Calculations on a free pair of neutral aluminum and technetium atoms (lowest electronic state found, relative to the separate atoms) with scalar-relativistic MP2 (remark: not checked against measurements; less sure, as one determinant describes the pair poorly) yield an interaction energy (1.5 Å apart) of 9.328 eV. With scalar-relativistic LDA, we obtain for a free pair of neutral aluminum and platinum atoms (lowest electronic state found, relative to the separate atoms) (remark: not checked against measurements; lacks spin-orbit coupling, which matters here) an interaction energy (1.5 Å apart) of 6.293 eV, an interaction energy (1.6 Å apart) of 1.591 eV, an interaction energy (1.8 Å apart) of -3.307 eV and an interaction energy (2 Å apart) of -5.011 eV.